Formula	Space group	Case	Theory	Result	experiment
B20 manganese monosilicide	-	+1% (110) biaxial strain	OFR2	electronic DOS in a window of about ±0.2 eV centered on the Fermi energy 0.482 states/eV per atom; spin polarisation near the Fermi level -77.06 %; highest spin magnetic moment among all atomic sites 1.107 μ_B	unstrained MnSi (B20, P213): ordered moment 0.4 μB (for Mn, approximate, low-temperature helical phase)
Nb2TiHfSi4	Pmmm	-	r2SCAN	electronic DOS in a window of about ±0.2 eV centered on the Fermi energy 0.495 states/eV per atom	-
GaIn3Ag4Ba2	P-4m2	-	r2SCAN	electronic DOS in a window of about ±0.2 eV centered on the Fermi energy 0.643 states/eV per atom	-
PbFe7	I4/mmm	-	r²SCAN+SOC	electronic DOS in a window of about ±0.2 eV centered on the Fermi energy 0.553 states/eV per atom; highest spin magnetic moment among all atomic sites 2.694 μ_B; maximum absolute m_orb over all atomic sites 0.057 μ_B	-
CrCa2O4	I4/mmm	-	LAK	electronic DOS in a window of about ±0.2 eV centered on the Fermi energy 0.349 states/eV per atom; spin polarisation near the Fermi level 100 %; highest spin magnetic moment among all atomic sites 2.011 μ_B	-
Ga5N3P2	R3m	-	r²SCAN-L	electronic DOS in a window of about ±0.2 eV centered on the Fermi energy 0.045 states/eV per atom	-
ZnCo2Sc2	Immm	-	r2SCAN	electronic DOS in a window of about ±0.2 eV centered on the Fermi energy 0.660 states/eV per atom	-
Ti3Te4	C2/m	-	PBEsol	electronic DOS in a window of about ±0.2 eV centered on the Fermi energy 0.823 states/eV per atom	-
D03 SnCu3	-	-	PBEsol	electronic DOS in a window of about ±0.2 eV centered on the Fermi energy 0.207 states/eV per atom; average vF 12.68 10⁵ m/s	-
NbReS4	R3m	-	r²SCAN+D3(BJ)	electronic DOS in a window of about ±0.2 eV centered on the Fermi energy 0.632 states/eV per atom	-
Ca2BaNP	P4/mmm	lattice parameters set to SrCa2NP values	PBEsol+D3(BJ)	electronic DOS in a window of about ±0.2 eV centered on the Fermi energy 0.196 states/eV per atom	-
Co2FeGe	P4/mmm	+1.6% biaxial (001) strain at constant perpendicular cell length	TM	electronic DOS in a window of about ±0.2 eV centered on the Fermi energy 0.447 states/eV per atom; average vF 3.928 10⁵ m/s; spin polarisation near the Fermi level -10.33 %; highest spin magnetic moment among all atomic sites 2.848 μ_B	-